First-principles data

[DFT-HSE06] Al₂NP(112̄0) surface (P3m1), film 6.9 angstroms in thickness: electron affinity = 3.3 eV
[PBE+D3] In₄TeSe₂S (P3m1), substitutional Bi on the S site (BiS), 1-in-4 replacement (remark: doubtful): net spin moment of the cell = 0.010 μB, largest spin moment on one atom = 0.002 μB
[DFT-r2SCAN] BaSr₂Sn₃O₉ (P3̄m1) (remark: doubtful): hole mass (harmonic mean over directions) = 1.030 m_e
[DFT-PBEsol] LaYO3 (P3m1), Pb substituting for Y, 1 in 6: substitution energy = 7.0 eV
[PET-OMAD-S (machine-learned potential)] diamond-cubic Ge (Fd-3m), (111) surface, 9.9 Å film, hydrogen-capped: surface energy relative to the bulk and H2 molecules = 0.278 J/m²
[PW91] NbSnS2Se2 (Cm), sheet, 1 layer: density of states within about 0.2 eV of the Fermi level = 0.436 states/eV per atom
[DFT-PBEsol] ZnGaAlO₄ (Imma), substitutional Ag on the Zn site (AgZn), 1-in-4 replacement: lattice constant a = 5.805 Å, lattice constant b = 5.901 Å, lattice constant c = 8.332 Å, mean distance from the doped site to its 4 nearest neighbours = 2.102 Å, change in volume per atom = 2.534 %
[PBE+D4] CsCl(110) surface (Pm3̄m), film 11.2 angstroms in thickness: electron affinity = 0.9 eV
[DFT-PBE] TiNiAl₄(010) surface (Amm2), film 7.8 angstroms in thickness: work function = 4.2 eV
[DFT-PBEsol] GaBNSb (P3m1), (11-20) surface, 3.4 Å film: mean distance to the nearest neighbour = 1.728 Å, distance between the film's outermost nuclei = 2.686 Å, shortest distance between two atoms = 1.396 Å
[DFT-PBE] bcc Fe(001) surface, film 10.1 angstroms in thickness (remark: doubtful: it includes the strain energy of another functional's geometry): surface energy = 2.5 J/m2; vs experiment: Fe (Im-3m): mean surface energy = 1.95 J/m²
[DFT-PBEsol] NaCrSe₂ (R3̄m), substitutional Te on the Se site (TeSe), 1-in-14 replacement: net spin moment of the cell = 21 μB, largest spin moment on one atom = 2.829 μB